Computed values

r²SCAN+rVV10 run on (101) face of α-cristobalite (SiO2) bearing 4.9 single silanols (≡Si–OH) per square nanometre, reaction O-H* + Si2Cl6 + NH3 → O-Si(SiCl3)Cl2* + NH3·HCl (first ligand exchange; SiCl3 = trichlorosilyl), A_cell = 1.63 nm² finished: highest occupied level of the slab (before the step, relative to vacuum) = -8.31 eV, lowest unoccupied level of the slab (before the step, relative to vacuum) = -1.60 eV